First-principles data

* gas-phase dissociation [(TaF5)2]⁺ → TaF5⁺ + TaF5: ωB97M-V//ωB97X-D3(BJ) (remark: not checked against measurements) 0 K dissociation energy 1.55 eV
* the gas-phase dissociation MgCl(OEt)⁺ → Mg(OEt)⁺ + Cl: ωB97M-V//ωB97X-D3(BJ) (remark: not checked against measurements) 0 K dissociation energy 2.82 eV
* dissociation of gaseous SiClI2⁺ into SiClI and I⁺: ωB97M-V//ωB97X-D3(BJ) (remark: not checked against measurements) 0 K dissociation energy 4.26 eV
* gas-phase dissociation of the loosely bound TiF3(NH3)⁻ complex into TiF2(NH3)⁻ and F: ωB97M-V//ωB97X-D3(BJ) (remark: not checked against measurements; a ground state's spin is unsure; spin-contaminated) 0 K dissociation energy 6.11 eV
* gas-phase dissociation SiMeBr3⁺ → SiBr3⁺ + CH3: ωB97M-V//ωB97X-D3(BJ) (remark: not checked against measurements) 0 K dissociation energy 1.42 eV
* breakup of the free Si5H12⁻ ion into separated Si(SiH3)3 and SiH3⁻ fragments: ωB97M-V//ωB97X-D3(BJ) (remark: not checked against measurements) 0 K dissociation energy 1.93 eV
* gas-phase Cl⁻ elimination from SbCl3(PH3)⁻ (a complex of weakly interacting fragments) to form SbCl2(PH3): ωB97M-V//ωB97X-D3(BJ) (remark: not checked against measurements) 0 K dissociation energy 1.63 eV
* the gas-phase dissociation NbO2Cl⁻ → NbO2⁻ + Cl: ωB97M-V//ωB97X-D3(BJ) (remark: not checked against measurements; spin-contaminated) 0 K dissociation energy 5.47 eV
* the gas-phase dissociation Mo(cod)(CO)4⁺ → Mo(CO)4 + cod⁺, cod: 1,5-cyclooctadiene: ωB97M-V//ωB97X-D3(BJ) (remark: not checked against measurements; far from the other functionals) 0 K dissociation energy 4.10 eV
* gas-phase dissociation GeH2(thf)⁻ (in loosely held pieces) → GeH(thf) + H⁻, thf: tetrahydrofuran: ωB97M-V//ωB97X-D3(BJ) (remark: not checked against measurements) 0 K dissociation energy 2.82 eV
* breakup of the free negative ion NbOF2⁻ into NbOF⁻ and F fragments: ωB97M-V//ωB97X-D3(BJ) (remark: not checked against measurements; a ground state's spin is unsure) 0 K dissociation energy 6.56 eV
* gas-phase fragmentation of the Ru(N2)⁻ anion to Ru⁻ + N2: ωB97M-V//ωB97X-D3(BJ) (remark: not checked against measurements; unsure, as CCSD(T) disagrees; spin-contaminated; an atom's spin-orbit lowering may be too small) 0 K dissociation energy 0.33 eV